Simulation summary

Formula	Space group	Functional	Remark	Magnetic moment [μB/atom]
As₂PtY₂	R3̄m, #166	r2SCAN	-	0.00
As₄FeOY₄	Pc, #7	r2SCAN+rVV10	-	0.00
BiO₄Ru	P2₁, #4	r2SCAN+rVV10	-	0.00
Y2MgTe4	Fd-3m	r2SCAN	-	0.00
ZnNi4O8	R-3m	r2SCAN+U	-	0.00
Au₂CrO₆Pt	Pc, #7	r2SCAN+U	the magnetic order is undecided	0.21
In2B	C2/m	r2SCAN	-	0.00
NNi₂	P4/mmm, #123	r2SCAN	-	0.00
Ba₃Bi₄RhSc	Cm, #8	r2SCAN	the magnetic order is undecided	0.03
CrFeB2	Pmc21	PBEsol	-	0.46
CoHf₂Mn	P4/mmm, #123	r2SCAN	-	0.07
Au₂O₃SSe₃	P1, #1	HSE06+D3	-	0.00
B₂Ti₃Y₂	P2/c, #13	r2SCAN	-	0.02
Ag2S3O6	C2/c	r2SCAN+rVV10	-	0.00
OTl₂Y	P4/nmm, #129	r2SCAN	-	0.00
CoN₄TaZn₃	P1̄, #2	r2SCAN	the magnetic order is undecided	0.22